- a-SiO<sub>2</sub> (4.1 OH/nm²), inhibitor layer of hexafluoroacetylacetone (enol) (bound by Hhfac + OH* → C5HO2F6* + H2O), 1.45 nm² cell, 0.7 molecules per nm²: r2SCAN+rVV10 (remark: one patch of a glass that a learned potential made; the slab has a lower form; this layer may not form) ⟨d(O–Si)⟩ for bonds to the surface 1.65 angstrom, mean Bader charge of the largest adsorbed fragment of a molecule -0.86 e, inhibitor-induced change in the dipole moment of the cell, relative to the uninhibited surface, positive if its positive end points away from the surface -0.20 e Å